trigonal RhNi$_2$Te$_6$(10-10) (space group P-31m, trigonal), film 11.6 angstroms in thickness
functional: DFT (r2SCAN)
remark: doubtful: the cells may differ in a second way, such as a distortion that only some of them made, so their differences needn't come from the stated change
separation of the film's two opposite outermost atomic planes: 9.918 Å

Rb3CoH6 (space group Fm-3m), (110) surface, 6.0 Å film
functional: hybrid DFT (HSE06)
separation of the film's two opposite outermost atomic planes: 4.454 Å
closest atom–atom distance: 1.531 Å